DFT results

## amorphous Si3N4 film surface with NH2 and NH site densities of 4.3 and 4.3 nm⁻², respectively, reaction N-H* + Ru(tmm)(CO)3 → N-Ru(CO)3(tmm·H)* (Ru(tmm)(CO)3 = tricarbonyl(trimethylenemethane)ruthenium) at a full inhibitor layer of benzoic acid (bound by PhCOOH + NH2* → C7H5O2* + NH3; 4.3 per nm²), less one molecule per cell,, 1.16 nm² periodic slab model
optB88-vdW//r2SCAN+rVV10 results
remark: not checked against measurements; from a constrained structure, not a true saddle; its edge-sharing tetrahedra may be unusually reactive; one patch of a glass that a learned potential made; the slab has a lower form; the true top may be higher
TS energy relative to separated reactants: 2.04 eV
transition-state energy relative to the adsorbed state: 2.79 eV
increase in TS energy caused by the inhibitor, relative to the uninhibited surface, each at its best site: 1.91 eV

## non-crystalline Al2O3 with 7.2 surface OH groups per square nanometer, reaction [C4H12NSi]* + Mo(C6H6)2 → [C4H12NSi]Mo(C6H6)* + C6H6 at a full inhibitor layer of bis(dimethylamino)dimethylsilane (bound by SiMe2(NMe2)2 + H* → SiC4H12N* + C2H7N; 1.8 per nm²), 1.11 nm² periodic slab model
rev-vdW-DF2//r2SCAN+rVV10 results
remark: not checked against measurements; a structure isn't fully relaxed; from a constrained structure, not a true saddle; one patch of a glass that a learned potential made; the slab has a lower form; the true top may be higher
TS energy relative to separated reactants: 1.80 eV

## bare tungsten(110), reaction [C4H10O3P]H* + Ru(EtCp)2 → [C4H10O3P]Ru(EtCp)* + EtCpH (Ru(EtCp)2 = bis(ethylcyclopentadienyl)ruthenium) at a full inhibitor layer of butylphosphonic acid (bound by BuPO3H2 → PC4H10O3* + ½ H2; 5.4 per nm²), 1.48 nm² periodic slab model
optB88-vdW//r2SCAN+rVV10 results
remark: not checked against measurements; from a constrained structure, not a true saddle
TS energy relative to separated reactants: 6.45 eV
transition-state energy relative to the adsorbed state: 7.20 eV

## amorphous SiO2 with 4.1 OH per nm², reaction [C6H6N]* + MoO2Cl2 → Cl* + [C6H6N]MoO2Cl at a full inhibitor layer of aniline (bound by aniline + OH* → C6H6N* + H2O; 3.4 per nm²), less one molecule per cell,, 1.45 nm² cell
r2SCAN+rVV10 results
remark: not checked against measurements; one patch of a glass that a learned potential made; the slab has a lower form
TS energy relative to separated reactants: 0.78 eV
transition-state energy relative to the adsorbed state: 1.53 eV
reaction energy to the adsorbed products, relative to the separated reactants: -0.07 eV
overall energy change of reaction from isolated reactants to isolated products: 0.73 eV

## non-crystalline HfO2 with 6.7 surface OH groups per square nanometer, reaction O-H* + Hf(NMe2)4 → O-Hf(NMe2)3* + HNMe2 (Hf(NMe2)4 = tetrakis(dimethylamido)hafnium) at a full inhibitor layer of butanethiol (bound by BuSH + OH* → C4H9S* + H2O; 3.3 per nm²), less one molecule per cell,, 1.19 nm² periodic slab model
HSE06-D3(BJ)//r2SCAN+rVV10 results
remark: not checked against measurements; an unconfirmed saddle; one patch of a glass that a learned potential made
TS energy relative to separated reactants: -1.11 eV
increase in TS energy caused by the inhibitor, relative to the uninhibited surface, each at its best site: 0.95 eV

## bare TiN(100) slab, reaction [C4H10O3P]* + Mo(PhEt)2 → [C4H10O3P]Mo(PhEt)* + PhEt (Mo(PhEt)2 = bis(ethylbenzene)molybdenum) at a full inhibitor layer of butylphosphonic acid (bound by BuPO3H2 → PC4H10O3* + ½ H2; 5.6 per nm²), 1.78 nm² periodic slab model
rev-vdW-DF2//r2SCAN+rVV10 results
remark: not checked against measurements; from a constrained structure, not a true saddle
TS energy relative to separated reactants: 8.44 eV
transition-state energy relative to the adsorbed state: 8.91 eV

## bare Cu(111), reaction Hf(MeCp)2Me(OMe) → Hf(MeCp)2(OMe)* + Me* (Hf(MeCp)2Me(OMe) = methoxo(methyl)bis(methylcyclopentadienyl)hafnium) at a full inhibitor layer of aniline (bound by aniline → C6H6N* + ½ H2; 5.4 per nm²), less one molecule per cell,, 1.48 nm² cell
rev-vdW-DF2//r2SCAN+rVV10 results
remark: not checked against measurements; a lower path may exist; a surface atom is drawn up, over an unknown barrier; from a constrained structure, not a true saddle
TS energy relative to separated reactants: 1.95 eV
transition-state energy relative to the adsorbed state: 2.50 eV
increase in TS energy caused by the inhibitor, relative to the uninhibited surface, each at its best site: 2.24 eV

## bare ruthenium(0001), reaction Ru(tmm)(CO)3 → C7H5O3Ru* + H* (by C-H scission; Ru(tmm)(CO)3 = tricarbonyl(trimethylenemethane)ruthenium) at a full inhibitor layer of methanethiol (bound by MeSH → CH3S* + ½ H2; 6.3 per nm²), 1.57 nm² periodic slab model
r2SCAN+rVV10 results
remark: not checked against measurements; an unconfirmed saddle; the inhibitors move aside, over an unknown barrier
TS energy relative to separated reactants: 1.66 eV
transition-state energy relative to the adsorbed state: 2.22 eV
increase in TS energy caused by the inhibitor, relative to the uninhibited surface, each at its best site: 5.29 eV